DFT results

[r²SCAN+rVV10] HfCoCuSi₂ (space group I4̄m2, no. 119): ΔHf = -0.53 eV atom⁻¹
[DFT-HSE06] KRhS₂ (space group R3̄m, no. 166), lattice fixed to that of AgRhS₂: computed band-gap energy = 0.85 eV
[DFT (LDA)] ordered Mg₀.₅Zn₀.₅Se (space group Pna2₁, no. 33): directionally averaged hole effective mass (harmonic mean) = 0.376 m0
[PET-OMAD-S (machine-learned potential)] Rb₄H₃Cl (space group Pm3̄m, no. 221): ΔHf = -0.61 eV atom⁻¹
[optPBE-vdW] Ni₂Ge (space group P6₃/mmc, no. 194): lowest zone-center optical phonon frequency (negative if imaginary) = 90.25 cm-1
[DFT-PBEsol] TaRh₂Al (space group I4/mmm, no. 139): lowest zone-center optical phonon frequency (negative if imaginary) = 136.9 cm-1, phonon-induced electrical resistivity parallel to the basal plane at 300 K = 59.93 μΩ cm, phonon-limited electrical resistivity ρc at 300 K = 19.46 μΩ cm, electron-phonon mass enhancement parameter λ = 0.534, electron mean free path at 300 K = 6.227 nm
[DFT-PBEsol] TiTa₂SiC₄ (space group P3m1, no. 156): lowest zone-center optical phonon frequency (negative if imaginary) = 61.49 cm-1
[BEEF-vdW] Ta₂Nb₂Pt (space group Cm, no. 8), uniaxial strain ε = +1.2% along [010]: atomic volume = 17.8 Å^3/atom
[r²SCAN+D3(BJ)-ATM] La2SbSe (space group R-3m): density of electronic states g(E) within roughly 0.2 eV on either side of the Fermi level = 0.424 states/eV per atom, average Fermi velocity = 5.822 10⁵ m/s
[OFR2] ZrNb₂Mo₃ (space group P4/mmm, no. 123), lattice fixed to that of TiNb₂Mo₃: density of electronic states g(E) within roughly 0.2 eV on either side of the Fermi level = 0.943 states/eV per atom
[DFT-PBEsol] Ca3PbF8 (space group Pm-3m): ΔHf = -3.55 eV atom⁻¹
[PET-OMAD-S (machine-learned potential)] Ca₂Pt₂Cd (space group C2/m, no. 12): atomic volume = 21.7 Å^3/atom
[DFT-r2SCAN] V₂W (space group C2/m, no. 12): density of electronic states g(E) within roughly 0.2 eV on either side of the Fermi level = 1.133 states/eV per atom, isotropic shear modulus μ (Hill approximation) = 53.21 GPa, Young's modulus (Voigt–Reuss–Hill average) = 148.3 GPa, Hill-averaged Poisson ratio = 0.393, longitudinal acoustic velocity (polycrystalline average) = 5.196 km/s, speed of sound (shear waves, polycrystal) = 2.179 km/s
[DFT-HSE06] CoSnCl5F (space group P1), at 1 GPa: maximum distance from Co to its first-shell neighbors = 2.485 Å, volumetric change = -3.160 %
[vdW-DF3-opt1] BaWF₆ (space group Fm3̄m, no. 225), uniaxial strain ε = -2% along [001]: atomic volume = 23.1 Å^3/atom
[PBEsol+SOC] Sr₂RhAg (space group P4/mmm, no. 123): average Fermi velocity = 5.030 10⁵ m/s